SrCa2Pd2 (space group No. 127) by DFT-r2SCAN → ħω_p 2.36 eV, v_F,rms 4.58 ×10⁵ m/s, bulk resistivity × electron mean free path 42.2 ×10⁻¹⁶ Ω m², minimum plasma frequency 2.06 eV, maximum plasma frequency 2.87 eV, product of resistivity and electron mean free path along the most favourable axis 29.4 ×10⁻¹⁶ Ω m²
Ta2RhB2 (space group No. 127) by DFT-r2SCAN → average atomic basin volume of tantalum from Bader analysis 12.2 Å^3, average atomic basin volume of rhodium from Bader analysis 15.6 Å^3, average atomic basin volume of boron from Bader analysis 9.5 Å^3
Hf2TiIn (space group No. 139) by DFT-r2SCAN → 400–700 nm absorption cross section per volume of a sphere in water in the small-particle limit 15 μm²/μm³, 700–1350 nm absorption cross section per volume of a sphere in water in the small-particle limit 4.7 μm²/μm³
La2CuPtO6 (space group P21/c) by DFT-r2SCAN → binding energy per atom relative to free atoms (SOC included) 5.65 eV/atom
NH4Cu(HSeO3)2Cl (space group No. 62) by r2SCAN+U → N-site V_zz 0.43 ×10²¹ V/m², (V_xx − V_yy)/V_zz at the N site 0.95, modulus of the nitrogen nuclear quadrupole coupling e²Qq/h 0.210 MHz, maximum nitrogen nuclear quadrupole resonance (NQR) frequency 0.208 MHz, Cu-site V_zz -13.5 ×10²¹ V/m², (V_xx − V_yy)/V_zz at the Cu site 0.02
Bi9I2 (space group No. 11) by r2SCAN+rVV10 → density of states at the Fermi energy including spin-orbit interaction 0.28 per eV per atom
Ni2VGa (space group Fm-3m) by DFT-r2SCAN → Ni-3d N(E_F) per eV per Ni atom 0.63, V-3d N(E_F) per eV per V atom 1.30, Ga-4s N(E_F) per eV per Ga atom 0.013, Ga-4p N(E_F) per eV per Ga atom 0.19
Rb2Ga3 (space group No. 139) by DFT-HSE06 → theoretical E_gap 0.50 eV